Computed values

[optB88-vdW//rev-vdW-DF2] the reaction Al(CH3)ClF* → AlClF* + CH3* on Al/Ru-terminated RuAl(110) (remark: this method puts whole depositions too far uphill): reaction energy (each species adsorbed separately) = 0.08 eV
[harmonic transition-state theory on r²SCAN+rVV10//rev-vdW-DF2] H2* → 2 H* on MeCp-precovered Ru(0001) (2.5 MeCp nm⁻²), in-plane cell area 1.59 nm² (remark: the same calculation in rev-vdW-DF2 missed its lab check on clean surfaces' barriers): log10 of the backward rate constant in s⁻¹ (300 °C, per site at unit coverages) = 5.9, log10 of the reaction probability per collision from the gas (300 °C, if the layer doesn't block it) = 0.0
[HISS + one-dimensional multiphonon theory with HSE06 coupling] α-Al2O3 [R-3c], interstitial Ag, net spin 0 μB at charge +1 and 1 μB at charge 0 (remark: the same atoms are lower as another defect; one charge is never the lowest (negative U); from an extrapolated curve; near or past the s-wave limit, so it only shows fast capture; such values missed their lab check badly, and real capture can be far faster): direct multiphonon capture cross-section at 300 K (electron capture at charge +1) = 1.8e-12 cm²
[r²SCAN ΔSCF on r²SCAN+rVV10 geometries] bare (110)-oriented tungsten surface, surface W atom (bonded to 10 W, and to O and 2 N of the adsorbate; 0.1 Å above the adsorbate-free surface's top heavy atom) beside intact adsorbed N2O, θ = 0.88 nm⁻² (remark: its lab check passed, but had no case like this; at best metastable, as a reacted form is lower): core-level W 4f7/2 binding energy (from the Fermi level, calibrated to one measured line) = 31.70 eV, core-level W 4f7/2 binding-energy shift (relative to the substrate's own line) = 0.31 eV, initial-state part of the W 4f7/2 shift (relative to the substrate's own line) = 0.43 eV, final-state (screening) part of the W 4f7/2 shift (relative to the substrate's own line) = -0.12 eV